- Li2TaSbO6 [R-3]: r2SCAN meta-GGA calculated band gap 3.70 eV
- spinel Sn3N4 [Fd-3m]: DFT (PBEsol) volume 13.2 Å³ per atom
- KNaNiF4 [I4mm], ε_[110] = -1%, uniaxial: PW91 largest spin moment on one atom 1.688 μB
- Sc2Ta2Al3 [P6/mmm], (0001) biaxial strain, ε∥ = +1%, ε⊥ = 0: DFT (PBEsol) mean distance to the nearest neighbour 2.721 Å, shortest distance from Ta to its first shell of neighbours 2.519 Å, longest distance from Ta to its first shell of neighbours 3.299 Å